{"formula": "La4Pd3Zn", "sg": "Pmm2", "xc": "DFT (r2SCAN)", "imaginary dielectric function ε2 (interband only) at 3 eV": 10, "imaginary dielectric function ε2 (interband only) at 5 eV": 6.2}